The (110) surface plane of Mg3Au2In (Pmc2_1, No. 26) (4.0 Å thick film) was studied in r2SCAN, where its mean nearest-neighbor separation equals 2.725 angstrom, its height difference between the highest and lowest nuclei in the film equals 3.207 angstrom and its minimum interatomic distance equals 2.657 angstrom. Within r2SCAN, the (010) surface of TiMo3 (P21/m) (6.6 Å film) is found to have a mean nearest-neighbor separation of 2.634 angstrom, a height difference between the highest and lowest nuclei in the film of 4.452 angstrom and a minimum interatomic distance of 2.587 angstrom. Within PBEsol, the (101) surface of MnFe2Al3 (P4/mmm) (5.4 Å film) is found to have a mean nearest-neighbor separation of 2.425 angstrom, a height difference between the highest and lowest nuclei in the film of 4.504 angstrom and a minimum interatomic distance of 2.406 angstrom. Within HSE06, the (11-20) surface plane of RbNaPb2As2 (P3m1, No. 156) (4.3 Å thick film) is found to have a mean nearest-neighbor separation of 2.819 angstrom, a height difference between the highest and lowest nuclei in the film of 4.149 angstrom and a minimum interatomic distance of 2.664 angstrom. The (001) surface plane of Sc2Zr2N3 (C2/m, No. 12) (5.4 Å thick film) was studied in r2SCAN, where its mean nearest-neighbor separation equals 2.158 angstrom, its height difference between the highest and lowest nuclei in the film equals 3.740 angstrom and its minimum interatomic distance equals 2.126 angstrom. Within r2SCAN, the (0001) surface of Fr3As (P63/mmc) (17.0 Å film) is found to have a mean nearest-neighbor separation of 3.805 angstrom, a height difference between the highest and lowest nuclei in the film of 15.61 angstrom and a minimum interatomic distance of 3.748 angstrom. The (100) surface plane of W3Si4 (I4/mmm, No. 139) (7.9 Å thick film) was studied in r2SCAN, where its mean nearest-neighbor separation equals 2.549 angstrom, its height difference between the highest and lowest nuclei in the film equals 6.402 angstrom and its minimum interatomic distance equals 2.505 angstrom. Within r2SCAN, the (100) surface of Mg5Zn4 (I4/mmm) (13.1 Å film) is found to have a mean nearest-neighbor separation of 2.759 angstrom, a height difference between the highest and lowest nuclei in the film of 12.12 angstrom and a minimum interatomic distance of 2.555 angstrom. The (110) surface plane of Ti5Ru (P4/mmm, No. 123) (8.5 Å thick film) was studied in r2SCAN, where its mean nearest-neighbor separation equals 2.626 angstrom, its height difference between the highest and lowest nuclei in the film equals 6.387 angstrom and its minimum interatomic distance equals 2.550 angstrom. Within PBEsol, the (110) surface plane of Co4Ga3Ge (P4/mmm, No. 123) (4.0 Å thick film) is found to have a mean nearest-neighbor separation of 2.464 angstrom, a height difference between the highest and lowest nuclei in the film of 2.390 angstrom and a minimum interatomic distance of 2.433 angstrom. Within r2SCAN, the (100) surface plane of TaRuCu2 (I4/mmm, No. 139) (5.4 Å thick film) is found to have a mean nearest-neighbor separation of 2.526 angstrom, a height difference between the highest and lowest nuclei in the film of 3.639 angstrom and a minimum interatomic distance of 2.494 angstrom. The (0001) surface plane of MgPd4Sn2 (R-3m, No. 166) (14.5 Å thick film) was studied in r2SCAN, where its mean nearest-neighbor separation equals 2.650 angstrom, its height difference between the highest and lowest nuclei in the film equals 12.28 angstrom and its minimum interatomic distance equals 2.549 angstrom. A (11-20)-oriented slab of Rh2CoAl (~8 Å thick, outermost Al replaced by Ga) was studied in PBEsol, where its mean nearest-neighbor separation equals 2.425 angstrom, its height difference Δz between the highest and lowest atoms equals 7.194 angstrom and its nearest-neighbour separation between a substitutional atom and the host film equals 2.434 angstrom. Within r2SCAN, the (110) surface plane of V3GaC (Cmcm, No. 63) (11.3 Å thick film) is found to have a mean nearest-neighbor separation of 2.076 angstrom, a height difference between the highest and lowest nuclei in the film of 10.31 angstrom and a minimum interatomic distance of 1.879 angstrom. The (001) surface of SrNiAl2 (Cmcm) (10.7 Å film) was studied in r2SCAN, where its mean nearest-neighbor separation equals 2.568 angstrom, its height difference between the highest and lowest nuclei in the film equals 9.397 angstrom and its minimum interatomic distance equals 2.383 angstrom. The (100) surface plane of BaZnOS (barium zinc oxysulfide) (Pca2_1, No. 29) (12.5 Å thick film) was studied in HSE06, where its mean nearest-neighbor separation equals 2.193 angstrom, its height difference between the highest and lowest nuclei in the film equals 10.15 angstrom and its minimum interatomic distance equals 1.872 angstrom. Within r2SCAN, the (100) surface of SrCuZn3 (Cmcm) (6.0 Å film) is found to have a mean nearest-neighbor separation of 2.601 angstrom, a height difference between the highest and lowest nuclei in the film of 5.621 angstrom and a minimum interatomic distance of 2.402 angstrom. Within r2SCAN, the (001) surface plane of MgZn2 (C2/c, No. 15) (7.2 Å thick film) is found to have a mean nearest-neighbor separation of 2.733 angstrom, a height difference between the highest and lowest nuclei in the film of 5.289 angstrom and a minimum interatomic distance of 2.714 angstrom. Within PBEsol, the (010) surface plane of CuSbTe (Pnma, No. 62) (8.6 Å thick film) is found to have a mean nearest-neighbor separation of 2.538 angstrom, a height difference between the highest and lowest nuclei in the film of 6.699 angstrom and a minimum interatomic distance of 2.512 angstrom. The (10-10) surface plane of Ta4W5 (P-3m1, No. 164) (11.7 Å thick film) was studied in r2SCAN, where its mean nearest-neighbor separation equals 2.668 angstrom, its height difference between the highest and lowest nuclei in the film equals 10.25 angstrom and its minimum interatomic distance equals 2.513 angstrom. Within r2SCAN, the (110) surface of Y2NiZn (P4/mmm) (7.2 Å film) is found to have a mean nearest-neighbor separation of 2.879 angstrom, a height difference between the highest and lowest nuclei in the film of 4.887 angstrom and a minimum interatomic distance of 2.692 angstrom. The (110) surface plane of Zr3Fe (P4/mmm, No. 123) (4.5 Å thick film) was studied in PBEsol, where its mean nearest-neighbor separation equals 2.577 angstrom, its height difference between the highest and lowest nuclei in the film equals 2.217 angstrom and its minimum interatomic distance equals 2.443 angstrom. The (11-20) surface of SrLaCu2Sb2 (P-3m1) (6.6 Å film) was studied in r2SCAN, where its mean nearest-neighbor separation equals 2.797 angstrom, its height difference between the highest and lowest nuclei in the film equals 4.689 angstrom and its minimum interatomic distance equals 2.539 angstrom. The (110) surface plane of CaScZnGa (F-43m, No. 216) (7.3 Å thick film) was studied in r2SCAN, where its mean nearest-neighbor separation equals 2.920 angstrom, its height difference between the highest and lowest nuclei in the film equals 5.651 angstrom and its minimum interatomic distance equals 2.861 angstrom.